{"compound": "zirconium diselenide", "space_group": "P-6m2", "method": "SevenNet-l3i5 (machine-learned potential)", "remark": "doubtful: it includes the strain energy of another functional's geometry", "formation energy [eV per atom]": -1.3}
{"compound": "IrLi4O4", "space_group": "I4/m", "system": "(110) surface, slab thickness = 10.1 Å", "method": "r²SCAN", "remark": "not the ground state", "electron affinity [eV]": 3.4}
{"compound": "Ti4SiC2S", "space_group": "P-6m2", "system": "(11-20) surface, 4.6 Å film", "method": "HSE", "work function [eV]": 3.6}
{"compound": "Cd3Hg2Te5", "space_group": "Imm2", "method": "r²SCAN", "volume [Å³ per atom]": 35}
{"compound": "CuMg2Y2", "space_group": "Ibam", "method": "DFT-LDA", "density of states within about 0.2 eV of the Fermi level [states/eV per atom]": 0.842}
{"compound": "cinnabar (HgS)", "space_group": "P3221", "system": "Si substituting for Hg, 1 in 12", "method": "HSE", "calculated gap between filled and empty levels [eV]": 0.715}
{"compound": "ordered In0.2Ga0.2Al0.6As", "space_group": "Cm", "system": "neutral vacant arsenic site (site 4 of 5), 30 atoms per supercell", "method": "HSE", "remark": "doubtful: a missing or small moment may come from starting with too little spin, or none", "calculated widest gap near the Fermi level [eV]": 0.838, "net spin moment of the cell [μB]": 0.000, "largest spin moment on one atom [μB]": 0.000}
{"compound": "CGe2Si3", "space_group": "Imm2", "system": "neutral vacant carbon site, 30 atoms per supercell", "method": "r²SCAN", "density of states within about 0.4 eV of the Fermi level [states/eV per atom]": 0.131}